Computed values

Compound	Case	Functional	Remark	Result
Pt (111), bare	MoO2Cl2 adsorbed on a full inhibitor layer of pyridine (bound by pyridine → C5H4N* + ½ H2; 4.2 per nm²), 1.67 nm² cell, gas at 10 Pa	transition-state theory on rev-vdW-DF2//r2SCAN+rVV10	not checked against measurements; the adsorbed precursor is ionized, so this holds only at about one per cell; with estimated vibrations	base-10 logarithm of the equilibrium fractional coverage of the intact adsorbate at 400 °C, without reactions -7.1
amorphous Al2O3 with 7.2 OH per nm²	reaction O-[C3H9Si]* + MoO2(acac)2 → O-MoO(acac)2(O[C3H9Si])* (MoO2(acac)2 = bis(acetylacetonato)dioxomolybdenum) at a full inhibitor layer of (dimethylamino)trimethylsilane (bound by SiMe3(NMe2) + H* → SiC3H9* + C2H7N; 2.7 per nm²), less one molecule per cell,, 1.11 nm² cell	r2SCAN+rVV10	an unconfirmed saddle; one patch of a glass that a learned potential made; the slab has a lower form	QTAIM charge of the reacting Si atom at the transition state 3.03 e; QTAIM charge of the reacting Mo atom at the transition state 2.77 e
bare Ru(0001)	reaction Co(CO)3(NO) → Co(CO)3* + NO*, 1.01 nm² cell, gas at 10 Pa	transition-state theory on r2SCAN+rVV10	this method missed its lab check on sticking probabilities; the product can fall back, so it assumes a further step that takes 1 s; the saddle may be that of another motion	lg(r_net / s⁻¹) per site, competing pathways excluded, T = 150 °C 1.6; lg(r_net / s⁻¹) per site, competing pathways excluded, T = 250 °C 1.3; lg(r_net / s⁻¹) per site, competing pathways excluded, T = 350 °C 1.1; lg(r_net / s⁻¹) per site, competing pathways excluded, T = 450 °C 0.9
a-HfO2 (6.7 OH/nm²)	reaction Hf(NO3)4 → Hf(NO3)3* + NO3* at a full inhibitor layer of acetic acid (bound by AcOH + OH* → C2H3O2* + H2O; 6.7 per nm²), less one molecule per cell,, 1.19 nm² cell	HSE06-D3(BJ)//r2SCAN+rVV10	not checked against measurements; an unconfirmed saddle; one patch of a glass that a learned potential made	TS energy relative to separated reactants 0.73 eV; ETS − EIS, with the adsorbed state as initial state (IS) 2.25 eV; ΔETS = ETS(with inhibitor) − ETS(without inhibitor), best site on each surface 3.01 eV
bare Mo(110) versus hydroxylated rutile SnO2(110), with 4.7 terminal OH and 4.7 bridging OH per nm²	initial uptake of MoCl5 with no inhibitor, precursor at 10 Pa	transition-state theory on optB88-vdW//r2SCAN+rVV10 (no better than guessing on published processes)	r2SCAN+rVV10 missed its lab check on sticking probabilities; first steps on ideal surfaces, not a film's selectivity; this approach missed its lab check on selectivity; uptake on Mo(110) may be too high	log10 uptake rate on Mo(110) minus log10 uptake rate on SnO2 at 250 °C 0.0; log10 uptake rate on Mo(110) minus log10 uptake rate on SnO2 at 400 °C 0.0; log10 uptake rate on Mo(110) minus log10 uptake rate on SnO2 at 550 °C 0.0
Cu (111), bare	reaction [C3H2N2]H* + Ru(EtCp)2 → [C3H2N2]Ru(EtCp)* + EtCpH (Ru(EtCp)2 = bis(ethylcyclopentadienyl)ruthenium) at a full inhibitor layer of imidazole (bound by imidazole → C3H3N2* + ½ H2; 6.1 per nm²), 1.48 nm² cell	rev-vdW-DF2//r2SCAN+rVV10	not checked against measurements; from a constrained structure, not a true saddle	TS energy relative to separated reactants 4.60 eV; ETS − EIS, with the adsorbed state as initial state (IS) 5.19 eV
amorphous SiO2 with 4.1 OH per nm²	bis(1-dimethylamino-2-propoxo)nickel adsorbed on a full inhibitor layer of (dimethylamino)trimethylsilane (bound by SiMe3(NMe2) + H* → SiC3H9* + C2H7N; 2.8 per nm²), 1.45 nm² cell	ωB97M-V//r2SCAN+rVV10	not checked against measurements; crowded by its periodic images; one patch of a glass that a learned potential made; the slab has a lower form	molecular adsorption energy (negative if bound) -0.70 eV
2×1 reconstruction of Si(100) with one NH2 and one H coadsorbed on each dimer and NH2 at the same end of every dimer in a row	reaction N-H* + MoO2Cl2 → N-MoO2Cl* + HCl at a full inhibitor layer of butanethiol (bound by BuSH + NH2* → C4H9S* + NH3; 3.4 per nm²), less one molecule per cell,, 1.18 nm² cell	HSE06-D3(BJ)//r2SCAN+rVV10	not checked against measurements; an unconfirmed saddle	TS energy relative to separated reactants -0.06 eV; ETS − EIS, with the adsorbed state as initial state (IS) 1.27 eV; ΔETS = ETS(with inhibitor) − ETS(without inhibitor), best site on each surface 0.77 eV
Si(110) bearing one H per top Si atom, paired against amorphous SiO2 with an OH coverage of 4.1 nm⁻²	initial uptake of GeCl4 with no inhibitor, precursor at 10 Pa	transition-state theory on HSE06-D3(BJ)//r2SCAN+rVV10 (no better than guessing on published processes)	r2SCAN+rVV10 missed its lab check on sticking probabilities; first steps on ideal surfaces, not a film's selectivity; one patch of a glass that a learned potential made; the limits are for a further step that takes 1 s or no time; the reference surface relaxed to a lower form; the slab has a lower form; this approach missed its lab check on selectivity; uptake on SiO2 may be too high	lower bound of the common logarithm of the ratio of the uptake rate on H-terminated Si(110) to that on SiO2 at 400 °C -11.1; lower bound of the common logarithm of the ratio of the uptake rate on H-terminated Si(110) to that on SiO2 at 500 °C -9.6; lower bound of the common logarithm of the ratio of the uptake rate on H-terminated Si(110) to that on SiO2 at 600 °C -8.4; upper limit of log10 of the precursor uptake rate on H-terminated Si(110) divided by that on SiO2 at 400 °C -6.7; upper limit of log10 of the precursor uptake rate on H-terminated Si(110) divided by that on SiO2 at 500 °C -5.7; upper limit of log10 of the precursor uptake rate on H-terminated Si(110) divided by that on SiO2 at 600 °C -5.0
pristine (100) surface of TiN	reaction Mo(CO)6 → Mo(CO)5* + CO* at a full inhibitor layer of butanethiol (bound by BuSH → C4H9S* + ½ H2; 5.6 per nm²), less one molecule per cell,, 1.78 nm² cell, gas at 10 Pa	transition-state theory on optB88-vdW//r2SCAN+rVV10	not checked against measurements; a structure isn't fully relaxed; from a constrained structure, not a true saddle; other bonds change too; the product can fall back, so it assumes a further step that takes 1 s; the reference layer relaxed to a lower form; with estimated vibrations	lg(r_net / s⁻¹) per site, competing pathways excluded, T = 150 °C -28.0; lg(r_net / s⁻¹) per site, competing pathways excluded, T = 250 °C -25.2; lg(r_net / s⁻¹) per site, competing pathways excluded, T = 350 °C -23.7
native cobalt oxide, modelled as wurtzite CoO(0001) with 5.7 bridging OH/nm²	(1,3-cyclohexadiene)(p-cymene)ruthenium adsorbed, 1.40 nm² cell	transition-state theory on r2SCAN+rVV10	not checked against measurements	Arrhenius activation energy of molecular desorption at 250 °C 1.16 eV; log10 of the desorption prefactor of the molecularly adsorbed species in s⁻¹ at 250 °C 18.7; log10(k_des/s⁻¹) for molecular desorption at 150 °C 4.8; log10(k_des/s⁻¹) for molecular desorption at 250 °C 7.5; log10(k_des/s⁻¹) for molecular desorption at 350 °C 9.3; log10(k_des/s⁻¹) for molecular desorption at 450 °C 10.6
amorphous WO3 with an OH density of 4.1 nm⁻², as a model of native W oxide	reaction O-H* + Ru(EtCp)2 → O-Ru(EtCp)* + EtCpH (Ru(EtCp)2 = bis(ethylcyclopentadienyl)ruthenium) at a full inhibitor layer of 3-hexyne (bound by hexyne + H* → C6H11*; 2.7 per nm²), less one molecule per cell,, 1.46 nm² cell, gas at 10 Pa	transition-state theory on r2SCAN+rVV10	not checked against measurements; from a constrained structure, not a true saddle; one patch of a glass that a learned potential made; with estimated vibrations	Arrhenius activation energy at 250 °C, relative to the adsorbed state 1.97 eV; log₁₀ of the Arrhenius prefactor for the surface reaction starting from the adsorbed state, in s⁻¹, at 250 °C 13.2; log10 of the rate constant from the adsorbed state in s⁻¹ at 250 °C -5.8; log10 of the reactive sticking probability at 250 °C -16.1